First-principles data

We ran DFT (r2SCAN) on As substituting for Si at the Σ19 (331)[1-10] symmetric tilt grain boundary in diamond-cubic Si (substituting for Si 3.8 Å from the boundary plane, charge +1, one solute atom per 0.97 nm²) (remark: not checked against measurements; no finite-size charge correction) and found that its segregation energy relative to a substitutional site in bulk Si (negative = favorable segregation) is -0.06 eV.